Simulation summary

[HSE06 + spin-orbit coupling] InₓGa₁₋ₓAs (x = 0.8125)/AlAs₁₋ₓSbₓ (x = 0.5) heterostructure on a (001) InAs substrate: conduction band offset ΔE_c (positive if lower in the first layer) = 1.03 eV, valence band offset ΔE_v (positive if lower in the second layer) = 0.0555 eV, calculated E_g(first layer) = 0.262 eV, calculated E_g(second layer) = 1.35 eV